Computed values

| crystal | space group | functional | volume [Å³ per atom] |
|---|---|---|---|
| La2SbO5 | P-1 | r2SCAN+rVV10 | 16.1 |